| compound | space group | method | net spin moment [Bohr magnetons per atom] |
|---|---|---|---|
| tetragonal PuPt₂Si₂ | No. 129 | r²SCAN | 0.00 |
| MnCo2 | Fd-3m | r²SCAN | 2.47 |
| tetragonal La₃AgZn₂ | No. 123 | r²SCAN | 0.10 |
| monoclinic Ag₅Ni₂F₁₂ | No. 12 | r2SCAN+U | 0.16 |
| trigonal V₄Sn₂CN | No. 164 | r²SCAN | 0.00 |
| tetragonal Y₄ZrAl₅ | No. 123 | r²SCAN | 0.07 |
| NbV | Pm-3m | r²SCAN | 0.00 |
| orthorhombic Zr₂CoPt | No. 26 | r²SCAN | 0.00 |